Calculated properties

GGA-PBEsol predicts that the (11-21) surface of Nb4BAs3 (space group P63/mmc) has a surface energy of 2.59 J/m². GGA-PBEsol predicts that PdP₃ (palladium triphosphide) (space group Im3̄) has an energy of formation of -0.35 eV per atom.